First-principles data

compound, symmetry, case, theory, remark, result
Au1 Cu1 Ru4 Sc6, "I4/mmm, #139", -, DFT (r2SCAN), -, average DOS within approximately ±0.4 eV of the Fermi level 0.463 states/eV per atom
Ir8 Ni3, "C2/m, #12", +1.5% uniaxial strain along [001], optB88-vdW, -, average DOS within approximately ±0.4 eV of the Fermi level 1.221 states/eV per atom
Cs1 Fe1 Mn1 O6, "P-31m, #162", on the lattice of CsMnOsO6, DFT (PBEsol), -, average DOS within approximately ±0.4 eV of the Fermi level 0.469 states/eV per atom; near-E_F spin polarization 27.96 %; maximum local spin moment 1.462 μB
Ca2 Ge1 Nb2 Sn1, "Cmcm, #63", -1% uniaxial strain along [010], hybrid DFT (HSE06), -, "average DOS within approximately ±0.4 eV of the Fermi level 0.525 states/eV per atom; total energy per atom referenced to zero strain 0.679 meV per atom; uniaxial stress (+ tensile, − compressive) -0.876 GPa"
Au1 Pd5 Sn3, "P6_3/mcm, #193", -, DFT (r2SCAN), -, average DOS within approximately ±0.4 eV of the Fermi level 0.318 states/eV per atom
Cu2HgGeTe4, Aem2, -, MS-PBEl, -, average DOS within approximately ±0.4 eV of the Fermi level 0.312 states/eV per atom
Bi1 P1 Te1, "Pnma, #62", -, WC, -, average DOS within approximately ±0.4 eV of the Fermi level 0.236 states/eV per atom
As1 Bi1 Ga2 Sn4, "Aem2, #39", +1.2% biaxial strain in the (001) plane, DFT-LDA, -, average DOS within approximately ±0.4 eV of the Fermi level 0.170 states/eV per atom
Hf3Mn3Ru4Ir2, P4/mmm, -, DFT (PBEsol), -, average DOS within approximately ±0.4 eV of the Fermi level 0.596 states/eV per atom; near-E_F spin polarization 52.41 %; G_VRH 96.21 GPa; Young's modulus (Voigt–Reuss–Hill average) 251.6 GPa; c11 350.2 GPa; c12 106.1 GPa
Hf1 N2 W1, "P-6, #174", +0.8% biaxial strain in the (10-10) plane, hybrid DFT (HSE06), -, average DOS within approximately ±0.4 eV of the Fermi level 0.112 states/eV per atom
Al4 Co10 Ni1 Pt1, "Imm2, #44", -3% uniaxial strain along [100], DFT (r2SCAN), "doubtful: the cells may be in different spin or electronic states, so their differences needn't come from the stated change", average DOS within approximately ±0.4 eV of the Fermi level 0.899 states/eV per atom; near-E_F spin polarization -67.20 %; maximum local spin moment 1.640 μB
HT-TiPtGe, "Pnma, #62", +1.5% shear strain between [001] and [100], TM, "doubtful: the average over energy may be far from the value at the Fermi level itself, and can even change the other way", average DOS within approximately ±0.4 eV of the Fermi level 0.449 states/eV per atom
Ni6Al5Sn, Cmmm, -, DFT (PBEsol), -, average DOS within approximately ±0.4 eV of the Fermi level 0.402 states/eV per atom; G_VRH 64.96 GPa; Young's modulus (Voigt–Reuss–Hill average) 172.6 GPa; Hill-averaged Poisson ratio 0.329; longitudinal sound speed in the polycrystalline material 6.116 km s⁻¹; polycrystalline shear wave velocity 3.089 km s⁻¹
Al4 Co1 Nb4 Pt3, "Pm, #6", -2.4% uniaxial strain along [010], vdW-DF2, -, average DOS within approximately ±0.4 eV of the Fermi level 0.620 states/eV per atom
Co2 Ge1 Si3, "Pn-3m, #224", -, hybrid DFT (HSE06), -, average DOS within approximately ±0.4 eV of the Fermi level 0.238 states/eV per atom
TaNb5P6, Amm2, "-3% biaxial strain in the (100) plane, other dimensions held", DFT (r2SCAN), -, "average DOS within approximately ±0.4 eV of the Fermi level 0.240 states/eV per atom; total energy per atom referenced to zero strain 39.01 meV per atom; average in-plane normal stress (+ tensile, − compressive) -13.68 GPa"
Ni3 Pt5 Si4, "I-42m, #121", I-42m order with 58% unlike pairs, DFT (r2SCAN), -, average DOS within approximately ±0.4 eV of the Fermi level 0.410 states/eV per atom; ΔE relative to the I-42m ordered structure (75% unlike pairs) 25.70 meV per atom
Ca1 Cl5 Mn1, "C2/c, #15", -, DFT (r2SCAN), -, average DOS within approximately ±0.4 eV of the Fermi level 0.182 states/eV per atom; near-E_F spin polarization 99.99 %; maximum local spin moment 3.769 μB
Al8 Au2 Pd1 Y4 Zn1, "Cm, #8", +3% uniaxial strain along [001], mBEEF, -, average DOS within approximately ±0.4 eV of the Fermi level 0.348 states/eV per atom
Co5 Mo1 Pt1 Ta1, "P1, #1", -, DFT (PBEsol), -, average DOS within approximately ±0.4 eV of the Fermi level 0.837 states/eV per atom; near-E_F spin polarization -9.20 %; maximum local spin moment 0.524 μB; energy relative to the ordered Amm2 structure -2.268 meV per atom
Ca1 Se4 Sr1, "Imma, #74", -, DFT (r2SCAN), -, average DOS within approximately ±0.4 eV of the Fermi level 0.334 states/eV per atom
Cu7 La1 O12, "Im-3, #204", -, DFT-LDA, -, average DOS within approximately ±0.4 eV of the Fermi level 0.453 states/eV per atom
Al6 Cu1 Ru2, "C2/m, #12", C2/m order, DFT (r2SCAN), -, average DOS within approximately ±0.4 eV of the Fermi level 0.446 states/eV per atom; energy relative to the ordered Immm structure -0.940 meV per atom
Co1 Ni4 Si10, "C2/m, #12", -2% uniaxial strain along [001], DFT-LDA, -, average DOS within approximately ±0.4 eV of the Fermi level 0.231 states/eV per atom